Calculated properties

bare W(110), reaction Hf(NMe2)4 → C8H23HfN4* + H* (by C-H scission; Hf(NMe2)4 = tetrakis(dimethylamido)hafnium) at a full inhibitor layer of trichloro(propyl)silane (bound by Si(nPr)Cl3 → SiC3H7* + 3 Cl*; 1.3 per nm²), less one molecule per cell,, 1.48 nm² cell
functional: rev-vdW-DF2//r²SCAN+rVV10
remark: not checked against measurements; the inhibitors move aside, over an unknown barrier
transition-state energy (relative to the separated reactants): -2.93 eV
activation barrier (from the adsorbed state): 0.36 eV
shift of the transition-state energy by the inhibitor (inhibited less uninhibited surface, each at its best site): 0.11 eV
reaction energy (from the separated reactants to the adsorbed products): -3.80 eV

bare TiN(100), tricarbonyl(2,3-dimethylbutadiene)ruthenium adsorbed on a full inhibitor layer of aniline (bound by aniline → C6H6N* + ½ H2; 4.5 per nm²), less one molecule per cell,, 1.78 nm² cell, gas at 10 Pa
functional: transition-state theory on optB88-vdW//r²SCAN+rVV10
remark: not checked against measurements; with estimated vibrations
log10 of the equilibrium fractional coverage by the intact molecule, ignoring reactions (250 °C): -8.9

gaseous TiF2, name: titanium difluoride
functional: ωB97X-D3(BJ)
Ti-F distance (center to ligand): 1.807 Å
F-Ti-F angle: 141 degrees

polar orthorhombic ZrO2 (space group Pca2_1) with 12.5% of the cations replaced by In and 12.5% by Nb, stress-free, one quasi-random Zr24In4Nb4O64 cell, single domain, axis 1 the long one and 3 along the polarization as counted from fluorite
functional: PBEsol
remark: not checked against measurements
elastic constant C11: 297 GPa
elastic constant C22: 350 GPa
elastic constant C33: 341 GPa
elastic constant C23: 119 GPa
elastic constant C13: 86 GPa
elastic constant C12: 118 GPa

isolated Sc⁰–Mn⁰ atom pair, lowest electronic state found, relative to the separate atoms
functional: scalar-relativistic MP2
remark: not checked against measurements; far from CCSD(T), as second order isn't enough
interaction energy (1.1 Å apart): 28.59 eV
interaction energy (1.2 Å apart): 13.51 eV
interaction energy (1.3 Å apart): 4.327 eV
interaction energy (2 Å apart): -1.182 eV

Pt(111) with a quarter monolayer of O adsorbed at fcc hollows in a (2×2) pattern, surface Pt atom (bonded to 12 Pt; 3.5 Å below the surface's top heavy atom; one of 16 alike)
functional: PBEsol ΔSCF on r²SCAN+rVV10 geometries
core-level Pt 4f7/2 binding energy (from the Fermi level, calibrated to one measured line): 71.00 eV
core-level Pt 4f7/2 binding-energy shift (relative to the substrate's own line): -0.06 eV

the reaction AlH2(Cp)* → AlH(Cp)* + H* on Al/Ni-terminated NiAl(110)
functional: optB88-vdW//rev-vdW-DF2
remark: this method puts whole depositions too far uphill
reaction energy (each species adsorbed separately): -0.14 eV

alpha-quartz SiO2 (No. 154), pair made of a substitutional Hf impurity at the Si site and a substitutional N impurity at the O site, charge +2, C1 symmetry
functional: r2SCAN
bond length N-O (at the defect): 1.329 Å
net spin moment: 1 μB

clean Cu(111), C atom (bonded to 3 H and C) of intact adsorbed EtCOOH, coverage 1.14 per nm²
functional: PBEsol ΔSCF on r²SCAN+rVV10 geometries
remark: its lab check passed, but had no case like this; the hole is probably overscreened in this small cell; a charge-transfer final state, so the main line may lie higher
core-level C 1s binding energy (from the Fermi level, calibrated to one measured line): 285.82 eV

SiH3SiH2SiH2 on Ni-terminated delta-Ni2Si(100) (axes b < a < c)
functional: rev-vdW-DF2
remark: this method missed its lab check; an adsorbate has partly split
formation energy (against SiH4(g) and H2(g)): -3.74 eV

gaseous Mo(EtCp)2, name: bis(ethylcyclopentadienyl)molybdenum
functional: r²SCAN-D4//ωB97X-D3(BJ)
remark: not checked against measurements
vertical electron affinity: 0.32 eV
adiabatic electron affinity: 0.53 eV
anion vertical detachment energy: 0.66 eV

C in place of N at the 180° domain wall on (10-10) in wurtzite AlN, the zigzag inversion boundary IDB*, at +2% biaxial strain across the polar axis, charge -1, one defect per 93 Å² of wall
functional: PBEsol on r²SCAN+rVV10 geometries
remark: not checked against measurements; uncorrected for its images' field, which can attract the wall
binding energy to the wall (positive if they attract): 0.026 eV
size of its energy difference between the two domains: 0.000 eV

amorphous oxide with a metal composition of In:Ga:Zn = 3:1:2, O atom (bonded to 2 In and 2 Zn; 3.75 Å from the defect) at an O vacancy holding one H (charge -1; as H on metal; the missing O was bonded to 3 In; nearest metals In at 1.5 Å, In at 2.2 Å, Ga at 2.5 Å, In at 2.7 Å and In at 3.5 Å)
functional: HSE06 on r²SCAN geometries
remark: such values missed their lab check; a learned potential made the glass; it may ionize in a larger cell; metals trap two of the electrons, and in HSE06 such forms are almost never as stable as charge +1; includes a lasting rearrangement of the glass
quadrupole coupling C_Q of ¹⁷O: -0.91 MHz

amorphous InGaZnO4 of low density (5.24 g/cm³), O atom (bonded to 2 In and 2 Zn; 3.77 Å from the defect) at interstitial H (charge -1; as a hydroxyl; nearest metals Ga at 2.4 Å, Zn at 2.5 Å, Ga at 3.1 Å, Ga at 3.6 Å and Zn at 3.6 Å)
functional: r2SCAN
remark: not checked against measurements; a learned potential made the glass; it may ionize in a larger cell; metals trap two of the electrons, and in HSE06 such forms are almost never as stable as charge +1; includes a lasting rearrangement of the glass; without the cell's charged background, about 0.2 eV higher per unit of positive charge; with the core hole its sign may differ
initial-state O 1s binding-energy shift (relative to its element's mean in the defect-free film): -0.25 eV
initial-state O 1s binding-energy shift (relative to the same atom without the defect): -0.43 eV

amorphous In-Zn mixed oxide with a molar In-to-Zn ratio of 1:1, Zn atom (bonded to 4 O; 3.90 Å from the defect) at an O vacancy (charge +2; the missing O was bonded to 3 In; nearest metals In at 1.9 Å, In at 2.1 Å, In at 2.6 Å, Zn at 2.9 Å and Zn at 3.3 Å)
functional: HSE06 on r²SCAN geometries
remark: such values missed their lab check; a learned potential made the glass
quadrupole coupling C_Q of ⁶⁷Zn: 10.1 MHz

Si dangling bond (backed by three O) near the interface of nitrided SiO2 on Si0.75Ge0.25(110) strained to Si, 6.1 Å into the amorphous SiO2 from interface 1, total charge 0, reaction: Si• + H2 → Si-H + H
functional: r²SCAN+rVV10 + transition-state theory with a kT/h prefactor
remark: one path at one site in one model; the same calculation in HSE06 missed its lab check
log10 of the zero-point-corrected forward rate per second (at 125 °C): 8.6
log10 of the zero-point-corrected forward rate per second (at 400 °C): 10.6